Calculated properties

Q: What does DFT (PBE) give for hexagonal Mn3Fe3Sn2 in No. 187 (+3% biaxial (0001) strain at constant perpendicular cell length) (remark: doubtful: the cell may not be fully relaxed)?
A: The electronic DOS in a window of about ±0.2 eV centered on the Fermi energy is 1.017 states/eV per atom, the near-EF spin polarization is -19.42 %, the largest on-site spin moment is 2.518 μ_B, the elastic strain energy is 21.53 meV/atom and the mean biaxial stress (tension positive) is 5.851 GPa.

Q: What does DFT (PBEsol) give for tetragonal RbAsTe2 in No. 127?
A: The electronic DOS in a window of about ±0.2 eV centered on the Fermi energy is 0.695 states/eV per atom.

Task: estimate the revPBE result for orthorhombic tantalum disulfide in No. 58.
Answer: electronic DOS in a window of about ±0.2 eV centered on the Fermi energy 0.499 states/eV per atom

Task: estimate the DFT (r2SCAN) result for rhombohedral Nb3WMo3 in No. 160 (+1% (0001) biaxial strain).
Answer: electronic DOS in a window of about ±0.2 eV centered on the Fermi energy 0.755 states/eV per atom, elastic strain energy 3.319 meV/atom and mean biaxial stress (tension positive) 3.474 GPa

Q: What does DFT (PBEsol) give for hexagonal InSn in No. 194 (remark: doubtful: the k-mesh, or the interpolation on it, may be too coarse)?
A: The electronic DOS in a window of about ±0.2 eV centered on the Fermi energy is 0.546 states/eV per atom and the ⟨vF⟩ is 10.82 10⁵ m/s.

Task: estimate the LDA+SOC result for B2 ZrRu in No. 221 (at a pressure of 20 GPa).
Answer: electronic DOS in a window of about ±0.2 eV centered on the Fermi energy 0.299 states/eV per atom and ⟨vF⟩ 7.128 10⁵ m/s

Task: estimate the WC result for tetragonal TlAgSe in No. 123 (at a pressure of 15 GPa).
Answer: electronic DOS in a window of about ±0.2 eV centered on the Fermi energy 0.356 states/eV per atom

Task: estimate the DFT (PBEsol) result for monoclinic Cs3Bi2 in No. 15 (under uniaxial strain of -0.5% in the [100] direction).
Answer: electronic DOS in a window of about ±0.2 eV centered on the Fermi energy 1.167 states/eV per atom, elastic strain energy 0.059 meV/atom and uniaxial normal stress (compression negative) -0.052 GPa

Q: What does DFT-LDA give for cubic Ga4N in No. 215 (fixed Fe4N cell)?
A: The electronic DOS in a window of about ±0.2 eV centered on the Fermi energy is 0.456 states/eV per atom.

Task: estimate the DFT (r2SCAN) result for BaPd2Bi2 in P4/mmm.
Answer: electronic DOS in a window of about ±0.2 eV centered on the Fermi energy 0.440 states/eV per atom

Task: estimate the DFT (PBE) result for trigonal MnFe2Ni in No. 156 (remark: doubtful).
Answer: electronic DOS in a window of about ±0.2 eV centered on the Fermi energy 1.317 states/eV per atom, ⟨vF⟩ 2.469 10⁵ m/s, near-EF spin polarization -7.69 %, largest on-site spin moment 1.955 μ_B, ħω_p (directional average) 4.952 eV and in-plane Drude plasma frequency 5.351 eV

Q: What does r²SCAN+rVV10 give for rhombohedral TaMoS4 in No. 160?
A: The electronic DOS in a window of about ±0.2 eV centered on the Fermi energy is 0.364 states/eV per atom.

Q: What does DFT (PBE) give for cubic Ni2FeSi in No. 225 (fixed Ru2FeSi cell)?
A: The electronic DOS in a window of about ±0.2 eV centered on the Fermi energy is 0.806 states/eV per atom, the ⟨vF⟩ is 3.394 10⁵ m/s, the near-EF spin polarization is -37.14 % and the largest on-site spin moment is 2.921 μ_B.

Q: What does DFT (PBEsol) give for cubic MgNi2In in No. 225 (fixed MgAg2In cell)?
A: The electronic DOS in a window of about ±0.2 eV centered on the Fermi energy is 0.772 states/eV per atom, the ⟨vF⟩ is 4.829 10⁵ m/s, the largest on-site spin moment is 0.000 μ_B, the ħω_p (directional average) is 5.590 eV and the direction-averaged ρλ is 8.800 10⁻¹⁶ Ω m².

Q: What does DFT (r2SCAN) give for orthorhombic YNbCoAu in No. 38 (at a pressure of 3 GPa)?
A: The electronic DOS in a window of about ±0.2 eV centered on the Fermi energy is 0.459 states/eV per atom and the ⟨vF⟩ is 3.835 10⁵ m/s.

Q: What does DFT (PBE) give for tetragonal LaSbTe in No. 129 (+1.6% biaxial (110) strain at constant perpendicular cell length) (remark: doubtful)?
A: The electronic DOS in a window of about ±0.2 eV centered on the Fermi energy is 0.227 states/eV per atom.